Calculated properties

Q: What does r²SCAN+rVV10 give for F-covered InP(110) at a coverage of 2.7 F atoms/nm², starting from the clean surface (simulation cell with a 1.47 nm² cross-section parallel to the surface) (remark: a rebuilt layer, which a real surface needn't reach; from a provisional projection)?
A: The average F–P ICOHP of added F bonded to 1 P is -8.28 eV and the ICOBI_avg (F–P) for added F with 1 F–P bonds is 0.69.